DFT-HSE06 gives Tc incorporated on the Ga sublattice in GaInO4Zn (P2/m) (Ga and Zn ordered in rows, charge +2, spin 1, about Cs symmetry, nucleus: In with 6 O at 2.13 to 2.26 Å, 3.67 Å from the atom with the most spin, mean of 2 alike) (remark: the sign means little, as η is near 1) a C_Q(¹¹⁵In) of 157 MHz and an asymmetry of the EFG tensor of 0.96. r2SCAN on HSE06 geometries predicts that S on O's site in bixbyite In2O3 (Ia-3) (charge +3, spin 1/2, about C1 symmetry, nucleus: In with 5 O at 2.07 to 2.25 Å and 1 S at 2.63 Å, 2.63 Å from the atom with the most spin) (remark: this charge is never the stable one) has a C_Q(¹¹⁵In) of 218 MHz and an atomic spin population (Voronoi partitioning) of -0.002 electrons.